Simulation summary

Calculations on SrAg2Pb2 intermetallic [No. 129] (with the lattice vectors of SrAg2Sn2) with OFR2 (remark: doubtful) yield a density of states within about 0.2 eV of the Fermi level of 0.474 states/eV per atom. With TPSS, we obtain for Ti2SnSe6 [P-31m] (at 2 GPa) a density of states within about 0.2 eV of the Fermi level of 0.312 states/eV per atom. Calculations on the hafnium platinum telluride HfPtTe4 [No. 10] (with the lattice vectors of TiPtTe4) with rev-vdW-DF2 yield a density of states within about 0.2 eV of the Fermi level of 0.403 states/eV per atom. With DFT (r2SCAN), we obtain for Fe4CoAl2 [R-3m] a density of states within about 0.2 eV of the Fermi level of 0.570 states/eV per atom, a spin polarisation near the Fermi level of -35.37 % and a largest spin moment on one atom of 2.645 μB. Calculations on MnP-type MoAs [No. 62] ((001) in-plane biaxial strain of +1%) with DFT (r2SCAN) yield a density of states within about 0.2 eV of the Fermi level of 0.556 states/eV per atom, an energy relative to the unstrained cell of 2.438 meV/atom and a mean in-plane stress, positive in tension of 2.247 GPa. Calculations on Ag4CuIn3 intermetallic [No. 156] with optB88-vdW yield a density of states within about 0.2 eV of the Fermi level of 0.283 states/eV per atom. Calculations on Rh2Pd intermetallic [No. 164] with PBEsol+SOC yield a density of states within about 0.2 eV of the Fermi level of 1.623 states/eV per atom. With optPBE-vdW, we obtain for the palladium selenide PdSe2 [No. 15] a density of states within about 0.2 eV of the Fermi level of 0.195 states/eV per atom, a shear modulus (Hill average) of 25.83 GPa, a Young's modulus (Hill average) of 65.83 GPa, an energy relative to the octahedral (1T) structure of -0.61 meV/atom, a Poisson's ratio (Hill average) of 0.274 and a longitudinal speed of sound in a polycrystal of 3.488 km/s. With DFT (r2SCAN), we obtain for AgCu intermetallic [No. 11] (+1.5% [001] uniaxial strain, lateral dimensions fixed) a density of states within about 0.2 eV of the Fermi level of 0.297 states/eV per atom, an energy relative to the unstrained cell of 1.561 meV/atom and a uniaxial stress, positive in tension of 2.510 GPa. With HSE12s, we obtain for Ti5Ru3 intermetallic [No. 123] ((100) in-plane biaxial strain of +0.8%) a density of states within about 0.2 eV of the Fermi level of 0.566 states/eV per atom. Calculations on PtAlIn [P4/nmm] with WC yield a density of states within about 0.2 eV of the Fermi level of 0.385 states/eV per atom. With r2SCAN+rVV10, we obtain for InBi intermetallic [No. 129] (remark: doubtful: the k-mesh, or the interpolation on it, may be too coarse) a density of states within about 0.2 eV of the Fermi level of 0.232 states/eV per atom and a mean Fermi velocity of 6.160 10⁵ m/s.